{"compound": "GaRhFe2", "space_group": "F-43m, no. 216", "method": "r2SCAN", "occupation n_4p per Ga atom": 2.6, "mean energy of the filled gallium 4p states measured from the Fermi level [eV]": -3.93}
{"compound": "In3Sc12Y", "space_group": "P4/mmm, no. 123", "method": "r2SCAN", "occupation n_5p per In atom": 2.9, "mean energy of the filled indium 5p states measured from the Fermi level [eV]": -1.91}
{"compound": "Zn3Ir2NiLa3", "space_group": "P-62m, no. 189", "method": "r2SCAN", "occupation n_5d per La atom": 2.5, "mean energy of the filled lanthanum 5d states measured from the Fermi level [eV]": -2.67, "occupation n_4f per La atom": 0.2, "mean energy of the filled lanthanum 4f states measured from the Fermi level [eV]": -1.92, "occupation n_3d per Ni atom": 9.0, "mean energy of the filled nickel 3d states measured from the Fermi level [eV]": -1.61}
{"compound": "GaAgLa2", "space_group": "P4/mmm, no. 123", "method": "r2SCAN", "occupation n_5d per La atom": 2.2, "mean energy of the filled lanthanum 5d states measured from the Fermi level [eV]": -1.79, "occupation n_4f per La atom": 0.2, "mean energy of the filled lanthanum 4f states measured from the Fermi level [eV]": -1.24, "occupation n_4d per Ag atom": 9.7, "mean energy of the filled silver 4d states measured from the Fermi level [eV]": -5.00}